Compound, Symmetry, Functional, Computed band-gap energy [eV]
VZr2HfN4, "P3m1, #156", HSE06, 0.00